{"formula": "CdFeI4", "sg": "I-4", "xc": "r2SCAN+U+rVV10", "heat of formation [eV atom⁻¹]": -0.53}
{"formula": "Er4Co3Ga16", "sg": "P4/mmm", "xc": "DFT-r2SCAN", "heat of formation [eV atom⁻¹]": -0.51}
{"formula": "RbSeO3F", "sg": "Pnma", "xc": "DFT-r2SCAN", "heat of formation [eV atom⁻¹]": -1.43}
{"formula": "Y2MgIr4Si3", "sg": "P-4m2", "xc": "DFT-r2SCAN", "heat of formation [eV atom⁻¹]": -1.02}
{"formula": "C12H6O3", "sg": "C2/c", "xc": "r2SCAN+rVV10", "heat of formation [eV atom⁻¹]": -0.09}
{"formula": "Mn3FeCo4", "sg": "P4/mmm", "xc": "DFT-r2SCAN", "heat of formation [eV atom⁻¹]": -0.16}
{"formula": "CoPd2", "sg": "Pnma", "xc": "DFT-r2SCAN", "heat of formation [eV atom⁻¹]": 0.01}
{"formula": "Ti2Ni2Pt", "sg": "P4/mbm", "xc": "DFT-r2SCAN", "heat of formation [eV atom⁻¹]": -0.66}
{"formula": "Rb4TlLa3O8", "sg": "R-3m", "xc": "DFT-r2SCAN", "heat of formation [eV atom⁻¹]": -2.36}
{"formula": "TlCeSe2", "sg": "R-3m", "xc": "r2SCAN+rVV10", "heat of formation [eV atom⁻¹]": -1.58}
{"formula": "Sr2Ac3PaN6", "sg": "C2/m", "xc": "DFT-r2SCAN", "heat of formation [eV atom⁻¹]": -1.36}
{"formula": "RbAlThS4", "sg": "P2_1/m", "xc": "r2SCAN+rVV10", "heat of formation [eV atom⁻¹]": -1.83}